Simulation summary

According to r2SCAN, Tl₃Pd₁₁Gd₂ (Pmmm) has a largest site-resolved magnetic moment of 7.02 μ_B, a magnetization of 0.59 T, an abs((N_↑ − N_↓)/(N_↑ + N_↓)) at E_F of 7 % and an energy gain of the FM state over the most stable alternative spin configuration of 3 meV per magnetic atom.
According to HSE06, GaNiPa (F4̄3m) has a calculated direct gap E_g^dir of 0.54 eV.
At the r2SCAN level, Rh₃CaSi₂ (Imma) (spin-paired calculation) shows a shear modulus μ of 89 GPa and a Young modulus of 227 GPa.
At the r2SCAN level, IrRuTaSi (Cmc2₁) shows a D_calc of 14.36 g/cm^3, a cohesive energy E_c of 7.17 eV/atom and a density of states at the Fermi level of 0.385 per eV per atom.
At the r2SCAN+rVV10 level, AcLiCs₂Br₆ (Fm3̄m) shows a frequency of the lowest-lying optic mode at the zone centre of -21 1/cm and a highest phonon frequency at Γ with the non-analytical term correction of 259 1/cm.
At the HSE06 level, Sc₂MgO₄ (Cmcm) shows a calculated energy band gap of 4.6 eV.
At the PBEsol+DMFT at 600 K with a fixed double counting, paramagnetic level, Cr₃Ti₂ZrGe₃ (Amm2) (double counting: fixed, kelvin: 600) shows a DMFT gap in the paramagnetic phase of 0.0 eV, a DFT+DMFT mass enhancement factor of 3.3, a Sommerfeld parameter γ per f.u. in dynamical mean-field theory (DMFT) of 148.2 mJ/(mol K²), a local magnetic moment at long times in dynamical mean-field theory of 2.0 μ_B and an equal-time local moment from DMFT of 2.80 μ_B.
According to a study of an altermagnet's splitting in HSE06 (with PBE+U's k-mesh correction), FeMnO₃ (C2) has an average altermagnetic spin splitting (HSE06) of 0.059 eV.